Calculated properties

* Si(100)-(2×1) with two H atoms per dimer, one at each end, surface Si atom (bonded to H and 2 Si, and to O of the adsorbate; 0.1 Å above the adsorbate-free surface's top heavy atom) beside intact adsorbed OH, coverage = 0.85/nm2: PBEsol ΔSCF on r2SCAN+rVV10 geometries (remark: its lab check passed, but had no case like this; a bond of the surface opens) Si 2p3/2 core-level binding energy (CLBE, from the surface's pre-adsorption vacuum level, aligned to one measured peak) 104.92 eV, Si 2p3/2 core-level shift with respect to the substrate line 0.93 eV
* fluorine-terminated (101) surface of α-cristobalite SiO2 with 4.9 F atoms/nm², surface Si atom (bonded to F and 3 O, and to N of the adsorbate; 1.2 Å below the adsorbate-free surface's top heavy atom) beside intact adsorbed Sn(NMe2)4, coverage = 0.61/nm2: HSE06 ΔSCF on r2SCAN+rVV10 geometries (remark: its lab check passed, but had no case like this) Si 2p3/2 core-level binding energy (CLBE, from the surface's pre-adsorption vacuum level, aligned to one measured peak) 109.47 eV, Si 2p3/2 core-level shift with respect to the substrate line -0.37 eV